[r2SCAN+D3(BJ)] In5Ga3Se5S3 in P3m1, no. 156, P_{S} (site 1 of 3), 1 in 9: computed HOMO-LUMO energy gap ΔE_HL = 0.000 eV
[hybrid DFT (HSE06)] In2Ga4PSb5 in P3m1, no. 156, neutral V_{Sb} (site 5 of 5), 48-atom cell: computed HOMO-LUMO energy gap ΔE_HL = 0.000 eV
[optPBE-vdW] HfZrSn2S8 (hafnium zirconium tin sulfide) in C2/m, no. 12, neutral V_{S} (next to 2 Sn and 1 Zr), 24-atom cell: computed HOMO-LUMO energy gap ΔE_HL = 0.000 eV
[PBE0-1/3] Ca2MnWO6 (calcium manganese tungsten oxide) in P21/c, no. 14, Nb_{W}, 1 in 4 (remark: not the ground state): computed HOMO-LUMO energy gap ΔE_HL = 3.479 eV, net spin magnetisation per cell = 19 Bohr magnetons, maximum spin magnetic moment on a single atom = 4.414 Bohr magnetons
[DFT-PBEsol] Pb3CdSnTe5 (lead cadmium tin telluride) in Cm, no. 8, Bi_{Pb} (site 2 of 3), 1 in 9: computed HOMO-LUMO energy gap ΔE_HL = 0.000 eV
[DFT (r2SCAN)] In5GaSb6 in P2, neutral In vacancy (site 3 of 3), 24-atom cell: computed HOMO-LUMO energy gap ΔE_HL = 0.000 eV
[DD-RSH-CAM] monoclinic indium niobate, Lu_{Nb}, 1 in 4: computed HOMO-LUMO energy gap ΔE_HL = 3.428 eV, net spin magnetisation per cell = 2 Bohr magnetons, maximum spin magnetic moment on a single atom = 0.871 Bohr magnetons
[DFT-PBEsol] InGa3N2As2 in P3m1, no. 156, neutral V_{In}, 32-atom cell: computed HOMO-LUMO energy gap ΔE_HL = 0.000 eV
[DFT-PBEsol] Ba2GaSnAs (barium gallium tin arsenide) in P-1, no. 2, neutral V_{Ba} (10-fold site), 30-atom cell (remark: doubtful: a label or description may not fit the structure that was computed): computed HOMO-LUMO energy gap ΔE_HL = 0.000 eV
[DFT-PBEsol] CuHg2AlTe4 in Pmn21, Ni substituting for Al, 1 in 4: computed HOMO-LUMO energy gap ΔE_HL = 0.000 eV
[DD-r2SCANH] calcium titanate-type magnesium aluminate, Sb_{Mg}, 1 in 10: computed HOMO-LUMO energy gap ΔE_HL = 3.570 eV, net spin magnetisation per cell = 1 Bohr magnetons, maximum spin magnetic moment on a single atom = 0.213 Bohr magnetons
[DFT (r2SCAN)] CeFe4B4 (cerium iron boride) in P42/n, no. 86: computed HOMO-LUMO energy gap ΔE_HL = 0.149 eV